DFT results

We ran rVV10 on In3Ga3SSe5 [Cm] (remark: doubtful: the gap is so narrow that the bands may be inverted) and found that its hole effective mass mh* harmonically averaged over directions is 0.147 m_e.
We ran HSE on BaCuCrAs2 [I-4m2] and found that its DOS within ~0.2 eV of EF is 0.283 states/eV per atom, its DOS spin polarization near EF is 99.99 % and its largest on-site spin moment is 3.363 Bohr magnetons.
When Sc substituting for Y in hcp Y [P63/mmc] (1 in 36) is calculated with r2SCAN+rVV10+SOC, the DOS within ~0.4 eV of EF is 1.605 states/eV per atom.
When the neutral Cu self-interstitial in Au8CuGe2 [C2/m] (supercell of 33 atoms) is calculated with WC (remark: doubtful: the cells may differ in a second way, such as a distortion that only some of them made, so their differences needn't come from the stated change), the DOS within ~0.4 eV of EF is 0.306 states/eV per atom.
We ran HSE on the (100) surface of Cd3Hg2S4Te [Imm2] (8.5 Å film) and found that its γ_surf is 0.26 J/m2.
We ran r²SCAN on a H atom occupying an O lattice site in β-beryllium oxide (1 of 32 replaced) and found that its unit-cell edge length a is 4.627 angstrom, its c-axis lattice parameter is 2.674 angstrom, its doped-site bond distance d_avg, averaged over the 4 nearest neighbours is 1.727 angstrom and its change in cell volume per atom is 0.619 %.
We ran r²SCAN on W substituting for Ni in BaNiO3 [P63mc] (1 in 6) and found that its net μ_spin per cell is 2 Bohr magnetons and its largest on-site spin moment is 1.492 Bohr magnetons.
We ran GGA-PBEsol on SSiU [P4/nmm] and found that its DOS within ~0.4 eV of EF is 1.589 states/eV per atom, its DOS spin polarization near EF is 51.64 % and its largest on-site spin moment is 1.372 Bohr magnetons.